DFT results

With r2SCAN, we obtain for SrMnAsO6 (space group P312) a Curie temperature of 231 K, a mean field temperature of 350 K, a Curie Weiss temperature of 350 K and a magnon bandwidth of 136 meV. With r2SCAN+rVV10, we obtain for RbCe2Se3 (space group P6_3/mmc) an electrons per atom (filled shells, Rb 4p) of 6.0, a band centre from the Fermi level (filled shells, Rb 4p) of -12.35 eV, an electrons per atom (filled shells, Ce 5d) of 1.9, an electrons per atom (filled shells, Ce 4f) of 1.2, a band centre from the Fermi level (filled shells, Ce 4f) of -0.70 eV and an electrons per atom (filled shells, Se 4p) of 4.7.